DFT results

Task: estimate the DFT-PBE result for Ru4GeSi (#187).
Answer: density of states within about 0.2 eV of the Fermi level 1.271 states/eV per atom, spin polarisation near the Fermi level -35.72 % and largest spin moment on one atom 0.635 μB